[DFT (PBEsol)] Si3N4 in P6_3/m, hexagonal, isostructural with β-Si3N4, under isotropic in-plane tensile strain parallel to (11-20), unconstrained in the perpendicular direction: mean in-plane true stress (at 0.8% biaxial strain) = 3.69 GPa, mean in-plane true stress (at 2% biaxial strain) = 8.94 GPa, mean in-plane true stress (at 4% biaxial strain) = 16.9 GPa, mean in-plane true stress (at 6% biaxial strain) = 23.9 GPa, mean in-plane true stress (at 8% biaxial strain) = 29.9 GPa, mean in-plane true stress (at 10% biaxial strain) = 35.1 GPa